[vdW-DF-cx] ordered HfS0.2Se1.6Te0.2 in Cm, ultrathin sheet, 2L: E_vac − E_CBM = 5.08 eV